| crystal | space group | system | functional | remark | result |
|---|---|---|---|---|---|
| InN6Sc2Y3 | P3m1 | - | PET-OMat-S (machine-learned potential) | - | mean atomic volume 13.4 Å³ per atom |
| MoPt4 | I4/m | - | HSE06 | - | mean atomic volume 15.0 Å³ per atom |
| GeHf2S4Se2 | Cm | - | rVV10 | - | mean atomic volume 23.9 Å³ per atom |
| Ge3Ni2PdTi3 | Amm2 | - | r²SCAN | - | mean atomic volume 14.3 Å³ per atom |
| VZn3Ga3 | R-3m | - | WC | - | density of states within about 0.2 eV of the Fermi energy 0.269 states/eV per atom |
| C6Si5Ta | P3m1 | - | GFN1-xTB (tight binding) | doubtful: the cell is unstable against strain in DFT | arithmetic mean of the Voigt and Reuss shear moduli 101.5 GPa; isotropic Young's modulus in the Voigt–Reuss–Hill (VRH) scheme 258.0 GPa; elastic tensor component C11 349.9 GPa; elastic tensor component C12 122.6 GPa; elastic tensor component C13 88.73 GPa; elastic tensor component C33 389.9 GPa |
| CGe5Sn2 | R3m | - | PET-MAD-S 1.6 (machine-learned potential) | - | lowest Γ-point phonon frequency excluding acoustic modes (imaginary reported as negative) 30.59 1/cm |
| Ga4GeO4 | I-4 | - | SevenNet-l3i5 (machine-learned potential) | - | mean atomic volume 16.7 Å³ per atom |
| SrCdAsI | R-3m | - | rVV10 | without LO-TO splitting | highest optical phonon frequency at Γ 169 1/cm |
| Cs2GaScO4 | P2/m | - | HSE06 | - | theoretical energy gap 3.52 eV |
| BrCdHO | P6_3mc | +4.5% biaxial strain in the (0001) plane | PBEsol | - | E(ε) − E(0) 17.45 meV per atom; average in-plane normal stress (+ tensile, − compressive) 3.678 GPa |
| Ba2Cl2Te | P-3m1 | - | PET-OMat-S (machine-learned potential) | - | compression modulus 28 GPa |
| CsGaS2-mC16 | C2/c | - | PBEsol | without LO-TO splitting | highest optical phonon frequency at Γ 383 1/cm |
| Cr5Pt | Cmmm | - | PET-OMat-S (machine-learned potential) | - | E_form 0.06 eV per atom |
| As4Ca4HgZn3 | P1 | - | HSE06 | - | E_form -0.83 eV per atom |
| GdPdSb | F-43m | - | HSE06 | - | mean atomic volume 24.1 Å³ per atom |